bare Pt(111), reaction C6H15O3Si* → C6H14O3Si + H* at a full inhibitor layer of trimethoxy(propyl)silane (bound by Si(nPr)(OMe)3 → SiC6H15O3* + ½ H2; 1.8 per nm²), 1.67 nm² cell | r2SCAN+rVV10 | atoms-in-molecules (AIM) charge of the reacting Pt atom at the transition state 0.04 e | atoms-in-molecules (AIM) charge of the reacting H atom at the transition state 0.00 e